Compound & System & Method & Remark & Free energy of activation ΔG$_{act}$ (25 °C, max. rise from reactants or any prior minimum) [kJ mol⁻¹] & log10 of the per-bond transition state theory rate in s⁻¹ at 25 °C with 1 M preformed etchant complex \\
\hline
the aqueous cleavage of the Si-N bond of Si(NH2)3-NH2 (a cluster model of silicon nitride) by two HF & 3 further explicit waters, etchant at 1 mol/L, its parts already together, associative path & ωB97M-V/SMD//B3LYP-D4 & this method missed its lab check; ωB97M-V's Si-N barriers are far below those from measured etch rates & 40.4 & 5.7 \\